formula, space group, system, functional, remark, result
Mg₂LaAs₂, P3̄m1, "+4.5% equibiaxial strain in (0001), other strain components zero", DFT-HSE06, -, density of states within about 0.2 eV of the Fermi level 0.349 states/eV per atom
Cu₃AgAl₃, R3, -, EAM (force field), -, volume 15.0 Å³/atom
As₄Se₂S₃, C2/c, -, PET-MAD-S 1.6+D3(BJ) (machine-learned potential), -, volume 25.6 Å³/atom
Sn2Cd3SeTe4, Cm, -, PET-MAD-S 1.6 (machine-learned potential), -, energy of formation -0.38 eV/atom
Nb₄Mo₃Ru, Pmmm, -, AM05, doubtful: it includes the strain energy of another functional's geometry, energy of formation -0.18 eV/atom
CF₄ (perfluoromethane), C2/c, -, vdW-DF2, without LO-TO splitting, top optical phonon 1169 cm-1
ordered PbCdS₁.₅Se₀.₅, R3m, lattice parameters set to Pb₂Zn₂S₃Se values, DFT-HSE06, -, calculated band gap 1.00 eV
HfV3O6, R-3, "-2.4% biaxial strain in the (0001) plane, other dimensions held", PBEsol+DMFT, -, largest lasting moment of a d shell in the paramagnet 0.000 μB; largest instantaneous moment of a d shell 1.614 μB
SiI3At, Pmn21, at 2 GPa, rev-vdW-DF2, -, calculated band gap 1.35 eV
MnPt₅Ga₄, P4/mmm, -, MACE-MPA-0 (machine-learned potential), -, lowest optical phonon at the zone centre (negative if imaginary) 29.85 cm⁻¹
FeS (iron monosulfide), P6̄m2, -, LDA (VWN), not the ground state, net moment 1.02 μB/atom
alpha-Sr2VO4, I4/mmm, -1.5% biaxial strain in the (100) plane, LAK, -, density of states within about 0.2 eV of the Fermi level 0.283 states/eV per atom; spin polarisation near the Fermi level 99.45 %; largest spin moment on one atom 0.994 μB
Gd₂Rh₃Al, R3̄m, external pressure of 7.5 GPa, rVV10+U, -, density of states within about 0.2 eV of the Fermi level 0.453 states/eV per atom; spin polarisation near the Fermi level 12.99 %; largest spin moment on one atom 7.129 μB
Nb₃Cr₃Ge₂, R32, -, PET-OMat-S (machine-learned potential), -, bulk modulus 185 GPa
UGe₂ (uranium digermanide), Cmmm, +4.5% equibiaxial strain in (100), PET-OMat-S (machine-learned potential), -, "energy relative to the unstrained cell 31.84 meV/atom; mean in-plane stress, positive in tension 5.349 GPa"
Fe₁₀CoPd, C2/m, -1% [010] uniaxial strain, DFT-r2SCAN, -, net moment 2.49 μB/atom